Relaxed structures from a DFT study of Pd on Si's site in SiC (P63mc); 4H polytype, on the hexagonal site of Si

They can include metastable forms, forms that only their symmetry keeps from distorting, and reference structures, such as a clean host or a free molecule. Many lattices were held, and may come from another functional. Learned potentials proposed many of the starting structures, and made any amorphous part.

A supercell with the defect (80 C, 1 Pd and 79 Si atoms, charge +1, net moment 1 μB), relaxed in HSE06:
160
Lattice="-6.1558 10.6622 0 7.6948 -2.6655 -10.0772 -12.3116 -5.3311 0" pbc="T T T"
Si 0 5.331 -10.076
Si 3.079 5.331 -10.076
C -1.635 -2.61 -8.271
C 1.628 -2.613 -8.256
C -6.158 5.221 -8.268
C -6.157 -5.33 -8.189
C -3.083 -5.333 -8.192
C -7.693 -2.667 -8.189
C -4.621 -2.662 -8.194
C 4.621 -2.66 -8.189
C -9.232 0.001 -8.187
C -6.156 -0.001 -8.188
C -3.086 0.001 -8.195
C 0 0.006 -8.187
C 3.083 0.001 -8.189
C -10.773 2.666 -8.188
C -7.694 2.662 -8.192
C -4.622 2.658 -8.195
C -1.539 2.666 -8.187
C 1.54 2.667 -8.186
C -3.074 5.329 -8.186
C 0 5.332 -8.186
Si -4.625 -6.223 -7.558
Si -6.163 -3.557 -7.558
Si -7.697 -0.889 -7.559
Si -4.622 -0.889 -7.555
Si 4.618 -0.887 -7.553
Si -9.24 1.773 -7.556
Si -6.159 1.772 -7.555
Si -3.071 1.781 -7.552
Si 0 1.786 -7.555
Si 3.076 1.782 -7.556
Si -1.532 4.439 -7.555
Si 1.539 4.444 -7.557
Si 0.004 7.105 -7.555
Si -3.107 -3.572 -7.547
Pd -0.009 -3.558 -7.547
Si -1.533 -0.857 -7.542
Si 1.535 -0.856 -7.541
Si -7.726 4.428 -7.545
Si -4.589 4.434 -7.541
Si -3.053 7.091 -7.54
C -7.695 -6.219 -5.661
C -9.235 -3.554 -5.664
C -6.156 -3.554 -5.665
C -3.076 -3.553 -5.661
C -10.775 -0.889 -5.664
C -7.696 -0.888 -5.666
C -4.617 -0.889 -5.664
C -1.54 -0.888 -5.658
C 1.539 -0.888 -5.656
C -12.311 1.778 -5.662
C -9.234 1.778 -5.665
C -6.157 1.778 -5.664
C -3.079 1.777 -5.663
C -0.003 1.776 -5.662
C -10.771 4.444 -5.665
C -7.694 4.444 -5.659
C -4.618 4.442 -5.657
C -1.542 4.442 -5.662
C -3.076 7.109 -5.654
C -6.148 7.111 -5.462
Si -9.229 -5.327 -5.038
Si -6.153 -5.33 -5.041
Si -7.695 -2.664 -5.046
Si -4.619 -2.664 -5.04
Si -1.556 -2.653 -5.005
Si -9.235 0 -5.047
Si -6.157 0 -5.045
Si -3.082 0.002 -5.037
Si 0 0.003 -5.03
Si -13.843 2.669 -5.034
Si -10.771 2.668 -5.042
Si -7.696 2.663 -5.04
Si -4.617 2.663 -5.038
Si -1.539 2.666 -5.036
Si 1.537 2.666 -5.043
Si -9.235 5.332 -5.033
Si -6.154 5.309 -5.003
Si -3.075 5.331 -5.03
Si -0.001 5.331 -5.041
Si -4.591 8.011 -4.999
C -9.234 -5.332 -3.151
C -10.777 -2.668 -3.155
C -7.695 -2.667 -3.158
C -4.615 -2.667 -3.153
C -12.315 -0.002 -3.154
C -9.236 0 -3.158
C -6.155 0 -3.156
C -10.771 2.668 -3.155
C -7.695 2.667 -3.153
C -4.617 2.667 -3.15
C -12.308 5.33 -3.154
C -3.077 -0.002 -3.15
C 0 -0.001 -3.145
C -13.848 2.666 -3.146
C -1.54 2.664 -3.149
C -9.232 5.331 -3.146
C -6.156 5.319 -3.122
C -3.079 5.331 -3.145
C -7.704 8.001 -3.123
C -4.604 8.003 -3.118
Si -10.772 -4.443 -2.521
Si -7.693 -4.447 -2.536
Si -12.312 -1.778 -2.523
Si -9.238 -1.78 -2.54
Si -6.154 -1.779 -2.538
Si -3.084 -1.773 -2.51
Si -13.849 0.889 -2.519
Si -10.778 0.891 -2.538
Si -7.696 0.891 -2.538
Si -4.613 0.891 -2.531
Si -1.539 0.889 -2.518
Si -6.155 3.545 -2.509
Si -15.378 3.559 -2.506
Si -12.309 3.554 -2.523
Si -9.233 3.554 -2.522
Si -3.077 3.553 -2.518
Si -10.772 6.22 -2.521
Si -7.696 6.218 -2.509
Si -4.613 6.219 -2.508
Si -6.154 8.887 -2.508
C -10.771 -4.443 -0.623
C -12.312 -1.778 -0.625
C -9.239 -1.78 -0.644
C -6.152 -1.78 -0.641
C -13.851 0.889 -0.623
C -10.784 0.895 -0.645
C -7.696 0.893 -0.642
C -4.609 0.893 -0.637
C -1.538 0.888 -0.622
C -6.155 3.55 -0.615
C -15.384 3.556 -0.614
C -12.309 3.554 -0.625
C -9.232 3.554 -0.624
C -3.078 3.554 -0.622
C -13.849 6.208 -0.643
C -10.771 6.22 -0.623
C -7.695 6.219 -0.616
C -4.616 6.219 -0.615
C -9.236 8.887 -0.615
C -6.155 8.886 -0.616
Si -7.697 -2.67 -0.064
Si -9.238 0 -0.066
Si -6.157 -0.002 -0.057
Si -10.776 -2.668 -0.01
Si -12.314 -0.002 -0.011
Si -3.078 0 -0.004
Si -0.001 -0.001 -0.001
Si -13.848 2.664 -0.001
Si -10.773 2.666 -0.013
Si -7.695 2.666 -0.006
Si -4.617 2.664 -0.004
Si -1.541 2.664 -0.003
Si -15.39 5.331 -0.006
Si -12.311 5.33 -0.013
Si -9.234 5.331 -0.002
Si -6.156 5.33 0.001
Si -3.078 5.33 -0.001
Si -10.773 7.995 -0.005
